Calculations on TeSe2 (space group C2) (under uniaxial strain of -1.6% in the [010] direction) with optPBE-vdW (remark: doubtful: it relaxed to a cell whose proportions differ from the given one's by over 8%; without LO-TO splitting) yield a maximum zone-center phonon frequency (no LO-TO splitting) of 175 cm⁻¹.
Calculations on InAlPAs (space group R3m) (at a pressure of 3 GPa) with TPSSh yield a calculated minimum direct band gap of 2.201 eV.
With SevenNet-l3i5 (machine-learned potential), we obtain for Cs2GeF2Cl4 (space group I4/mmm) a V/N of 30 Å^3/atom.
Calculations on Na2LaSbTe4 (space group P2/m) with MS-B86bl yield a formation enthalpy of -1.0 eV/atom.